Calculated properties

Q: What does r²SCAN molecular dynamics give for the recoil ejection of Cl from the surface of α-cristobalite SiO2(101) with 4.9 single silanols per nm², then modified (added HCl: 1.2 per nm²) (kick along the outward normal to the Cl atom, which has no covalent bonds to the surface and is outermost, 1.63 nm² cell at 0 K, one trajectory after a recoil of 6.161 eV)?
A: The ΔPE at 8.8 fs is 0.32 eV, the ΔPE at 19.3 fs is 1.01 eV, the ΔPE at 28.3 fs is 1.58 eV, the ΔPE at 38.8 fs is 2.12 eV, the ΔPE at 49.3 fs is 2.53 eV and the ΔPE at 61.3 fs is 2.90 eV.

Task: estimate the r2SCAN meta-GGA result for a Zn atom (bonded to 4 O; 3.88 Å from the defect) at an O vacancy (charge +2; the missing O was bonded to 3 In and 2 Zn; nearest metals Zn at 2.2 Å, In at 2.4 Å, In at 2.4 Å, Zn at 2.4 Å and In at 2.6 Å) in amorphous In-Zn oxide (In:Zn = 1:2) (remark: such values missed their lab check; a learned potential made the glass).
Answer: ⁶⁷Zn quadrupolar coupling constant C_Q 22.8 MHz and quadrupolar asymmetry 0.44

Task: estimate the PBEsol (partly with r²SCAN force constants) + T-matrix and Boltzmann transport result for a copper dopant on a gallium site (CuGa) in beta-Ga₂O₃ (C2/m, #12) (Ga_oct site, q = 0, total spin moment 2 μ_B per defect, 1×10²⁰ defects cm⁻³) (remark: the same calculation in r2SCAN missed its lab check; leaves out scattering by the defect's spin or reorientation).
Answer: average mass-only phonon-defect scattering rate at 1.5 THz 0.0039 ns⁻¹, average mass-only phonon-defect scattering rate at 2 THz 0.015 ns⁻¹, average mass-only phonon-defect scattering rate at 3 THz 0.074 ns⁻¹, average mass-only phonon-defect scattering rate at 4 THz 0.60 ns⁻¹ and average mass-only phonon-defect scattering rate at 6 THz 0.60 ns⁻¹

Task: estimate the PBEsol on HSE06 geometries result for the hydrogen-hydrogen pair (Hᵢ–Hᵢ) in monoclinic ZrO₂ (P2₁/c, #14) (charge -1, spin 1/2, about C1 symmetry, nucleus: Zr with 7 O at 2.11 to 2.29 Å and 1 H at 2.40 Å, with the most spin) (remark: hardly checked against measurements for such a metal; this charge is never the stable one; the orbital term is left out, and may be large; the isotropic part lacks core polarization).
Answer: axial hyperfine parameter b of ⁹¹Zr (defined by A∥ = a + 2b) -8.60 MHz

Task: estimate the DFT (PBEsol) result for the band of the antisymmetric C-F stretch of CF bonded to C and two F (mixed with the skeletal bend at C bonded to C and three F; the higher in wavenumber of 2 such; one mode per cell) at the reacting site after the step OH* + CF3COOH → O2CCF3* + H2O on hydroxylated monoclinic HfO2(-111), with 2.3 terminal OH and 2.3 bridging OH per nm² (1.3 nm² cell) (remark: not checked against measurements; the product may have lower forms).
Answer: IR intensity per cell with the field normal to the surface 120 km/mol

Q: What does HSE06 hybrid DFT give for interstitial O in amorphous In-Ga-Zn oxide (In:Ga:Zn = 1:3:2) (at a site where it rests at charge 0 as a peroxide ion, with O bonded to Ga at 1.87 Å, Zn at 2.13 Å, In at 2.46 Å, and O bonded to In at 2.18 Å, In at 2.26 Å) (remark: a learned potential made the glass; not checked against measurements, and a related check on crystals missed; one site in one model)?
A: The (0/2-) transition level above the valence band is 1.65 eV.

Task: estimate the rev-vdW-DF2 result for the Ta_Ti defect 1.0 Å beneath the Si-terminated (111) surface of C54-TiSi₂ (c > b > a cell setting) (remark: this method missed its lab check on pure metals; the clean surface is partly reconstructed).
Answer: formation energy of substitutional Ta on the Ti site (referenced to the elemental solids) 0.50 eV and seg. energy (ref. like site at depth 4.7 Å, negative favors this site) 0.18 eV

Task: estimate the rev-vdW-DF2 result for Al(CH3CH(CH2)CH3)2(acac) adsorbed on Al/Sc-terminated Al3Sc(111) (acac: acetylacetonate) (remark: this method missed its lab check on binding energies).
Answer: harmonic ΔG_ads at 200 °C, 10 Pa -0.02 eV, harmonic ΔG_ads at 300 °C, 10 Pa 0.32 eV and harmonic ΔG_ads at 400 °C, 10 Pa 0.66 eV

Q: What does rev-vdW-DF2 give for the loss of one Cl atom from adsorbed Hf(NH₂)Cl₂ to the Hf/N-terminated HfN(100) surface, leaving Hf(NH₂)Cl* and Cl* (remark: this method puts whole depositions too far uphill; the program warned about an electronic state)?
A: The reaction energy with each species adsorbed separately is -0.04 eV.

Q: What does r2SCAN meta-GGA give for an In atom (bonded to 5 O; to 6 O without the defect; 2.51 Å from the defect) at an O vacancy (charge +2; the missing O was bonded to 1 In and 2 Ga; nearest metals Ga at 2.4 Å, In at 2.5 Å, Ga at 2.9 Å, Ga at 2.9 Å and Ga at 3.3 Å) in amorphous multicomponent oxide with In, Ga and Zn cations in a mole ratio of 1:4:1 (remark: such values missed their lab check, which had only other elements; a learned potential made the glass)?
A: The quadrupole coupling constant C_Q of ¹¹⁵In is 218 MHz and the quadrupolar asymmetry is 0.29.

Q: What does DD-r²SCAN give for the arsenic–vacancy pair (E center) (VSi–AsSi) in Si (overall spin moment 0 μB when the defect charge is +1, 1 μB when it is 0) (remark: such values missed their lab check)?
A: The relaxation energy in charge state +1, from the equilibrium geometry of charge state 0 is 0.13 eV, the Huang–Rhys factor S for relaxation in charge state +1 from the geometry of charge state 0 is 11, the effective harmonic phonon energy of the q = +1 potential energy curve in the +1/0 configuration coordinate diagram is 12 meV, the relaxation energy in charge state 0, from the equilibrium geometry of charge state +1 is 0.14 eV, the Huang–Rhys factor S for relaxation in charge state 0 from the geometry of charge state +1 is 10 and the effective harmonic phonon energy of the q = 0 potential energy curve in the +1/0 configuration coordinate diagram is 14 meV.

Q: What does optB88-vdW//rev-vdW-DF2 give for AlF* dissociation to Al* and F* on Al-terminated Al₃Ti(110) (remark: the same calculation in rev-vdW-DF2 missed its lab check)?
A: The activation energy (E_a) relative to the adsorbed reactant state is 0.69 eV and the saddle-point energy with respect to the gaseous reactant is -1.08 eV.

Task: estimate the DFT (PBEsol) result for LiSn (P2/m, #10) (at the r2SCAN equilibrium geometry, lattice constants ordered b < a < c).
Answer: ⟨v_F⟩ 11.7 ×10⁵ m/s

Task: estimate the DFT (PBEsol) result for polar orthorhombic (Pca21) Hf₀.₅Zr₀.₅O₂ with Ti on 6.25% of the cation sites ((001) film, +3% biaxial strain, one Hf₁₅Zr₁₅Ti₂O₆₄ SQS) (remark: not checked against measurements).
Answer: one third of the trace of the static dielectric tensor at fixed strain 32.0, low-frequency dielectric constant along the growth direction at constant strain 32.5, mean high-frequency relative permittivity 5.41, static dielectric constant along the long a axis at fixed strain 23.6, ε_22^S (static) 40.0 and ε_c at fixed strain (static, polar axis) 32.5

Q: What does transition-state theory on ωB97M(2)//PBE0-D3(BJ) give for the gas-phase reaction Si(nPr)Cl3 + NH3 → SiCl3(NH2) + C3H8 (remark: not checked against measurements; the barrier from the reactants' complex may be much higher)?
A: The log10 of the pseudo-first-order rate coefficient (s⁻¹) at 200 °C under 100 Pa of the co-reactant is -21.7, the log10 of the pseudo-first-order rate coefficient (s⁻¹) at 300 °C under 100 Pa of the co-reactant is -17.5 and the log10 of the pseudo-first-order rate coefficient (s⁻¹) at 400 °C under 100 Pa of the co-reactant is -14.5.

Q: What does r²SCAN + a Boltzmann size-effect model give for Ni2In3 (P-3m1) ((11-20) top surface, current along [0001], single crystal with fully diffuse surfaces) (remark: not checked against measurements; its bulk resistivity comes from a calculation that missed its lab check)?
A: The square-wire resistivity at 295 K and 5 nm linewidth is 31.9 uOhm cm, the square-wire resistivity at 295 K and 10 nm linewidth is 22.0 uOhm cm and the square-wire resistivity at 295 K and 20 nm linewidth is 16.2 uOhm cm.

Q: What does HSE06 hybrid DFT give for a rhodium dopant on a carbon site (RhC) in β-SiC (q = +1) (remark: from a small supercell, whose images affect the defect strongly)?
A: The on-site IFC of Rh (isotropic) is 22.6 eV/Å².

Task: estimate the CCSD(T)//ωB97X-D3(BJ) result for the gas-phase dissociation SiH2MeCl → SiHMeCl + H (remark: not checked against measurements).
Answer: 0 K bond dissociation energy 3.95 eV

Q: What does ωB97M-V//ωB97X-D3(BJ) give for the gas-phase dissociative electron attachment e⁻ + MoO2S → MoOS⁻ + O (remark: not checked against measurements; unsure, as CCSD(T) disagrees)?
A: The thermochemical threshold E_th(0 K) is 3.19 eV.

Task: estimate the r²SCAN+rVV10 result for the band of the Hf-O stretch of O bonded to two Al and Hf (mixed with the skeletal bend at Al bonded to six O; Al-O stretch of O bonded to two Al and Hf; one mode per cell) at the reacting site before the step O-HfCl3* + H2O → O-HfCl2(OH)* + HCl (earlier: HfCl4 binds at O-H and loses Cl as HCl) on surface-hydroxylated α-Al₂O₃(0001) with bridge-bonded OH at an areal density of 15.3 nm⁻² (cell area 1.4 nm²) (remark: such values missed their lab check in r2SCAN+rVV10).
Answer: harmonic vibrational wavenumber ν̃ 761 cm^-1 and ω_harm (D in place of H) 756 cm^-1

Task: estimate the LDA on PBEsol geometries result for randomly placed Cl atoms on N sites in Ta2N (P-3m1) (6.1 per 100 lattice sites, or 18% of the N sites) (remark: many defects may have changed form on relaxing; not fully relaxed).
Answer: density of states at the Fermi level 0.47 states/(eV atom)

Q: What does DFT (PBEsol) give for interstitial N in Ru2Al3 (I4/mmm) (remark: not checked against measurements)?
A: The relative formation energy of N (most stable site = 0) under extreme Ru-rich conditions, at which a native defect forms at no energy cost is 0.00 eV, the relative formation energy of N (most stable site = 0) under extreme Al-rich conditions, at which a native defect forms at no energy cost is 0.00 eV and the formation energy relative to the most stable N site, at the midpoint of the chemical potential range is 0.00 eV.

Q: What does HSE06 on r²SCAN geometries give for the (0001) extrinsic stacking fault in ZnO (P6₃mc, #186)?
A: The change in electron potential energy across the fault in the direction of the cation face is -0.284 eV.

Q: What does HSE06 + Boltzmann transport with a constant mean free path give for AuPb3 (I-42m) (r2SCAN structure) (remark: not checked against measurements)?
A: The transverse Lorentz-force magnetoresistance Δρ/ρ (mean over three axes, B × MFP = 100 T nm) is 6.3 %, the transverse Lorentz-force magnetoresistance Δρ/ρ (mean over three axes, B × MFP = 1000 T nm) is 110 %, the orbital contribution to the longitudinal magnetoresistance at Bλ = 100 T nm, averaged over x, y and z is 3.5 % and the orbital contribution to the longitudinal magnetoresistance at Bλ = 1000 T nm, averaged over x, y and z is 42 %.